{"compound": "Ba2ZrIrO6", "space_group": "Fm-3m", "method": "r2SCAN meta-GGA", "mean Bader charge (Ba) [e]": 1.58, "mean Bader charge (Zr) [e]": 2.57, "mean Bader charge (Ir) [e]": 1.78, "mean Bader charge (O) [e]": -1.25}
{"compound": "C12H7Cl4NO2S", "space_group": "P-1", "method": "r²SCAN+rVV10", "electrons per atom (filled shells, N 2p)": 3.9, "band centre from the valence band top (filled shells, N 2p) [eV]": -5.59, "electrons per atom (filled shells, S 3p)": 1.5, "band centre from the valence band top (filled shells, S 3p) [eV]": -7.81, "electrons per atom (filled shells, Cl 3p)": 5.0, "band centre from the valence band top (filled shells, Cl 3p) [eV]": -3.24}
{"compound": "Sc2NiPd", "space_group": "P4/mmm", "method": "r2SCAN meta-GGA", "mean Bader basin volume (Sc) [Å³]": 10.9, "mean Bader basin volume (Ni) [Å³]": 21.1, "mean Bader basin volume (Pd) [Å³]": 24.4}
{"compound": "NaSCN·2H2O", "space_group": "C2/c", "method": "r²SCAN+rVV10", "elastic constant (C46) [GPa]": -2.2}
{"compound": "Mg4Pt3Au", "space_group": "R-3m", "method": "r2SCAN meta-GGA", "mean interband ε2 from 800 to 2500 nm": 24}
{"compound": "NbMnGe", "space_group": "P4/nmm", "method": "r2SCAN meta-GGA", "magnetisation [T]": 0.61, "spin polarisation at Fermi level [%]": 9}
{"compound": "C4H14CdCl4N2", "space_group": "P21/c", "method": "r²SCAN+rVV10 shifted to the HSE06 gap", "refractive index at long wavelengths": 1.71, "electronic permittivity": 2.93, "refractive index at 589 nm": 1.74, "birefringence at long wavelengths": 0.032, "birefringence at 589 nm": 0.033, "Abbe number": 43}
{"compound": "yttrium oxyorthogermanate", "space_group": "C2/c", "method": "HSE06 hybrid DFT", "theoretical least direct gap [eV]": 5.86, "theoretical band gap with spin-orbit coupling [eV]": 5.86}
{"compound": "MnAmOTe2", "space_group": "C2/m", "method": "r2SCAN meta-GGA", "elastic constant (C44) [GPa]": 24.6, "elastic constant (C55) [GPa]": 18.6, "elastic constant (C66) [GPa]": 37.8, "elastic constant (C15) [GPa]": -0.8, "elastic constant (C25) [GPa]": -2.8, "elastic constant (C35) [GPa]": 7.3}
{"compound": "Li3V2O4F2", "space_group": "P2_1/m", "method": "HSE06 hybrid DFT", "sizes of the largest moments within atomic spheres (V) [μB]": 1.49}
{"compound": "Ca5Cr3O12Cl", "space_group": "P6_3", "method": "r²SCAN+U", "magnetisation [T]": 0.039}
{"compound": "AgGaCl4", "space_group": "P-42c", "method": "r²SCAN+rVV10", "nearest neighbours (Ga–Cl) [Å]": 2.19, "nearest neighbours (Ag–Cl) [Å]": 2.56}
{"compound": "ScIr2Ga2", "space_group": "P4/mbm", "method": "r2SCAN meta-GGA", "magnetic moment [μB per atom]": 0.05}
{"compound": "Hf2Zn3Al", "space_group": "Fmmm", "method": "r2SCAN meta-GGA", "states at the Fermi level per eV per atom of its element (Hf 5d)": 0.88, "states at the Fermi level per eV per atom of its element (Zn 3d)": 0.017, "states at the Fermi level per eV per atom of its element (Al 3p)": 0.15}
{"compound": "C4H12N2S2Zn", "space_group": "C2/c", "method": "r²SCAN+rVV10 shifted to the HSE06 gap", "refractive index at 589 nm (perpendicular to the ab plane)": 1.76, "refractive index at 589 nm (along b)": 1.77, "refractive index at 589 nm (along a)": 1.81}
{"compound": "MgV2O6", "space_group": "C2/m", "method": "r2SCAN meta-GGA", "bulk modulus [GPa]": 40}